Crystal, Symmetry, System, Functional, Remark, Result
Si2CN4, Aea2, "Re on Si's site, with the pure elements as reservoirs", hybrid DFT (HSE06), a hybrid suits this metal reservoir poorly; not checked against measurements, "E_form (EF at midgap) 5.89 eV; lowest-formation-energy charge state at midgap 0.00 e; formation energy (charge +2, Fermi level at VBM) 2.74 eV; formation energy (charge +1, Fermi level at VBM) 3.56 eV; formation energy (charge 0, Fermi level at VBM) 5.89 eV; formation energy (charge -1, Fermi level at VBM) 9.78 eV"
cubic Mg3CdTe4, P-43m, "Au(Mg) center, ordered compound, μi set to the pure elements", hybrid DFT (HSE06), not checked against measurements, "E_form (EF at midgap) 2.39 eV; lowest-formation-energy charge state at midgap -1 e; formation energy (charge +1, Fermi level at VBM) 2.70 eV; formation energy (charge 0, Fermi level at VBM) 2.94 eV; formation energy (charge -1, Fermi level at VBM) 3.76 eV"
tetragonal GaAlSb2, P-4m2, "Na(Ga) center, ordered compound, μi set to the pure elements", r2SCAN+rVV10 with HSE06 band edges, not checked against measurements, E_form (EF at midgap) 1.57 eV; lowest-formation-energy charge state at midgap -2 e
MgZn7Se8, F-43m, "O on Se's site, an ordered alloy, on the 16e site with 3 Zn + 1 Mg neighbours at a mean 2.47 Å, with the pure elements as reservoirs", r2SCAN with HSE06 band edges, not checked against measurements, E_form (EF at midgap) -0.98 eV; lowest-formation-energy charge state at midgap 0.00 e
cubic InAl3As4, P-43m, "Cl(i) center, ordered compound, μi set to the pure elements", rev-vdW-DF2 with HSE06 band edges, a lower state may be missing; not checked against measurements, E_form (EF at midgap) 0.97 eV; lowest-formation-energy charge state at midgap -1 e
rhombohedral BaTiO3, -, "Mg(Ba) center, μi = μi(pure element) for every species", r2SCAN with HSE06 band edges, not checked against measurements, E_form (EF at midgap) 2.69 eV; lowest-formation-energy charge state at midgap 0.00 e
tetragonal MgZnSe2, P-4m2, "Be(Mg) center, ordered compound, μi set to the pure elements", rev-vdW-DF2 with HSE06 band edges, not checked against measurements, E_form (EF at midgap) 0.94 eV; lowest-formation-energy charge state at midgap 0.00 e